First-principles data

PW91 gives the S_C defect in Nb2C (niobium subcarbide) [P-3m1] (with 16.7% sulfur) a density of states N(E) averaged over approximately E_F ± 0.4 eV of 0.491 states/eV per atom.
RPBE gives Hf5Zr2NbN8 (hafnium zirconium niobium nitride) [Pm] a density of states N(E) averaged over approximately E_F ± 0.4 eV of 0.305 states/eV per atom.
GGA-PBE gives Ti5C2N3 [C2/m] a density of states N(E) averaged over approximately E_F ± 0.4 eV of 0.332 states/eV per atom.
PBE+D3(BJ) predicts that the Sc_Nb defect in TaNbS2Se2 [P-6m2] (1/4 substitution) has a density of states N(E) averaged over approximately E_F ± 0.4 eV of 0.587 states/eV per atom.